{"compound": "rutile SnO2", "system": "complex of Zn at the Sn position and Nb at the Sn position, charge 0, spin 1/2, about Cs symmetry, nucleus: Sn with 6 O at 2.01 to 2.08 Å, 4.7 Å from the atom with the most spin", "method": "PBEsol on HSE06 geometries", "remark": "the isotropic part lacks core polarization", "a_iso(¹¹⁹Sn) [MHz]": 31.8, "axial component b of the tin-119 hyperfine tensor (A∥ = A_iso + 2b) [MHz]": 0.38}